DFT results

We ran transition-state theory on r²SCAN+rVV10 on the reaction CH3O3S* + H* → MeSO3H at a full inhibitor layer of methanesulfonic acid (bound by MeSO3H + NH2* → CH3SO3* + NH3; 3.4 per nm²) on NH₂/NH-terminated amorphous Si₃N₄ (4.3 NH₂/nm², 4.3 NH/nm²) (1.16 nm² of surface per supercell) (remark: this method missed its lab check on layers' densities and losses; its edge-sharing tetrahedra may be unusually reactive; one patch of a glass that a learned potential made; the slab has a lower form) and found that its kB T² d ln k_des/dT for the gaseous product at 250 °C is 1.06 eV, its log10(A_des / s⁻¹) for the gaseous product at 250 °C is 17.3 and its log10 k in s⁻¹ for the product desorption step at 250 °C is 7.1. When the reaction O-H* + Ru(EtCp)2 → O-Ru(EtCp)* + EtCpH (Ru(EtCp)2 = bis(ethylcyclopentadienyl)ruthenium) at a full inhibitor layer of butyl(dimethylamino)dimethylsilane (bound by SiMe2(nBu)(NMe2) + H* → SiC6H15* + C2H7N; 2.1 per nm²), less one molecule per cell, on amorphous SiO₂ with 4.1×10¹⁴ OH/cm² (10 Pa gas pressure, 1.45 nm² cell) is calculated with transition-state theory on ωB97M-V//r²SCAN+rVV10 (remark: not checked against measurements; one patch of a glass that a learned potential made; the separated products may be too high; the slab has a lower form; with estimated vibrations), the kB T² d ln k_des/dT for the gaseous product at 250 °C is 1.30 eV and the log10 k in s⁻¹ for the product desorption step at 250 °C is 4.3. We ran transition-state theory on HSE06-D3(BJ)//r²SCAN+rVV10 on the reaction [C6H13S]* + HfCl4 → Cl* + [C6H13S]HfCl3 at a full inhibitor layer of hexanethiol (bound by HexSH + OH* → C6H13S* + H2O; 4.2 per nm²) on amorphous HfO₂ with 6.7×10¹⁴ OH/cm² (10 Pa gas pressure, 1.19 nm² cell) (remark: not checked against measurements; in the adsorbed product the ligand only bridges to the surface; one patch of a glass that a learned potential made; other bonds change too; the separated products may be too high; with estimated vibrations) and found that its kB T² d ln k_des/dT for the gaseous product at 250 °C is 1.18 eV and its log10 k in s⁻¹ for the product desorption step at 250 °C is 9.1. When the reaction CH3S* + H* → MeSH at a full inhibitor layer of methanethiol (bound by MeSH + OH* → CH3S* + H2O; 4.5 per nm²) on amorphous Al2O3 with 7.2 OH per nm² (1.11 nm² cell) is calculated with transition-state theory on rev-vdW-DF2//r²SCAN+rVV10 (remark: r2SCAN+rVV10 missed its lab check on layers' densities and losses; one patch of a glass that a learned potential made; the slab has a lower form; with estimated vibrations), the kB T² d ln k_des/dT for the gaseous product at 250 °C is 0.93 eV and the log10 k in s⁻¹ for the product desorption step at 250 °C is 8.0.